r2SCAN gives RuLi₃O₄ (space group P2/c) a vibrational free energy (50 K) of 70 meV/atom, a vibrational free energy (100 K) of 69 meV/atom, a vibrational free energy (200 K) of 63 meV/atom, a vibrational free energy (298 K) of 50 meV/atom, a vibrational free energy (600 K) of -26 meV/atom and a vibrational free energy (1000 K) of -181 meV/atom. r2SCAN gives CuGeO₃ (space group R3̄) (600 K) a lattice thermal conductivity within one 100 nm grain (a) of 1.4 W/(m K), a lattice thermal conductivity within one 100 nm grain (b) of 1.4 W/(m K) and a lattice thermal conductivity within one 100 nm grain (c) of 1.6 W/(m K). HSE06 gives InV3O9 (space group C2/c) an electronic permittivity of 3.35, a refractive index of 1.83, a birefringence of 0.034, a reflectance below the gap of 0.086 and an electronic polarisability of 22.8 Å³ per formula unit. r2SCAN gives beta-Lu₂Si₂O₇ (300 K) a cubic forces at classical thermal displacements percent of harmonic of 13, a four phonon percent of heat carrying phonons scattering of 12 and a tunnelling percent of conductivity of 2. r2SCAN gives SiSe₂O₆ (space group P2₁/c) a strongest infrared line of 717 cm-1, a strongest infrared line's intensity of 1198 km/mol, a total infrared intensity of 6939 km/mol and a highest polar longitudinal frequency of 888 cm-1. r2SCAN predicts that CuCaAsO₄ (space group Imma) (remark: has imaginary modes) has a most imaginary phonon frequency of -67 cm-1, a highest phonon frequency of 922 cm-1 and a highest longitudinal phonon frequency at gamma of 922 cm-1. r2SCAN and r2SCAN+rVV10 predicts that Rb₂S₅ (space group P2₁2₁2₁) has an electronic permittivity of 3.94, an ionic permittivity of 2.29, a refractive index of 1.98, a birefringence of 0.139, a reflectance below the gap of 0.109 and an electronic polarisability of 23.0 Å³ per formula unit. r2SCAN gives Ag₂GeO₃ (space group Cmc2₁) a largest shear thickness coupling k2 of 13.7 %, a largest clamped film e31f of 1.29 C/m² and a largest harvesting figure of 8.4 GPa. r2SCAN gives GaY₃O₆ (space group Cmc2₁) a powder d of 0.98 pm/V, a largest d with pump and harmonic polarised alike of 1.66 pm/V and a Miller ratio of 0.043 pm/V. r2SCAN gives AlGa₂Ag₃Se₆ (space group I4̄) a mean linear thermal expansion (1000 K) of 6.8 ppm/K and a mean linear thermal expansion (1300 K) of 6.9 ppm/K. HSE06 + SOC gives electrons in Sr2SeS (space group P4/mmm) a Seebeck coefficient at 600 K (doping 1e+18 per cm³) of -580 μV/K, a Seebeck coefficient at 600 K (doping 1e+19 per cm³) of -382 μV/K, a Seebeck coefficient at 600 K (doping 1e+20 per cm³) of -194 μV/K and a Seebeck coefficient at 600 K (doping 1e+21 per cm³) of -59 μV/K. r2SCAN predicts that SrGeF₆ (space group R3̄) has a highest phonon frequency of 669 cm-1, a highest longitudinal phonon frequency at gamma of 669 cm-1, a mean phonon frequency of 292 cm-1, a Debye temperature of the mean phonon frequency of 561 K, a widest phonon gap of 94 cm-1 and a zero point energy of 54.4 meV/atom.